Simulation summary

* UTi2O6 [C2/m], (010) surface, 7.5 Å film: GGA-PBEsol surface energy per unit area 0.91 J m-2
* scheelite-type BaMoO₄, (001) surface, 9.5 Å film: GGA-PBEsol surface energy per unit area 0.38 J m-2
* TaV₂N [C2/m, monoclinic], (010) surface, 6.5 Å film: PET-OMat-S (machine-learned potential) surface energy per unit area 2.16 J m-2
* Ca₂NCl [P6₃/mmc, hexagonal], (11-20) surface, 9.0 Å film: LDA (remark: doubtful: it includes the strain energy of another functional's geometry) surface energy per unit area 1.14 J m-2
* IrSb₂ [P2₁/c, monoclinic], (001) surface, 9.1 Å film: SCAN (remark: doubtful: it includes the strain energy of another functional's geometry) surface energy per unit area 1.14 J m-2
* Heusler FeCo₂Ga, (110) surface, 6.0 Å film: r²SCAN surface energy per unit area 2.23 J m-2
* Fe₂PdNi [I4/mmm, tetragonal], (100) surface, 9.0 Å film: HSEsol (remark: doubtful: it includes the strain energy of another functional's geometry) surface energy per unit area 2.11 J m-2
* TaW₅Mo [Fmm2, orthorhombic], (100) surface, 7.9 Å film: r2SCAN+SOC (remark: doubtful: it includes the strain energy of another functional's geometry) surface energy per unit area 4.02 J m-2
* Pd₈InGa₂ [Immm, orthorhombic], (001) surface, 18.2 Å film: mBEEF (remark: doubtful: it includes the strain energy of another functional's geometry) surface energy per unit area 1.34 J m-2
* Rb2KTcO4 [I-4], (100) surface, 15.8 Å film: SCAN+rVV10 (remark: doubtful: it includes the strain energy of another functional's geometry) surface energy per unit area 0.40 J m-2
* BaMg₂Ge₂ [I4/mmm, tetragonal], (100) surface, 4.6 Å film: LDA (remark: doubtful: it includes the strain energy of another functional's geometry) surface energy per unit area 0.98 J m-2
* Nb₂Rh [I4/mcm, tetragonal], (101) surface, 4.0 Å film: vdW-DF-C09 (remark: doubtful: it includes the strain energy of another functional's geometry) surface energy per unit area 2.77 J m-2
* CsRbPb2Bi2 [Imm2], (010) surface, 10.5 Å film: r²SCAN surface energy per unit area 0.20 J m-2
* Y₄RuPt₃ [P4/mmm, tetragonal], (110) surface, 12.1 Å film: HSE (remark: doubtful: it includes the strain energy of another functional's geometry) surface energy per unit area 1.31 J m-2
* LaAg₂Zn [R-3m, rhombohedral], (11-20) surface, 11.4 Å film: HSEsol+SOC (remark: doubtful: it includes the strain energy of another functional's geometry) surface energy per unit area 1.05 J m-2
* BaYCuSe₃ [P2₁/m, monoclinic], (010) surface, 8.2 Å film: r²SCAN surface energy per unit area 0.66 J m-2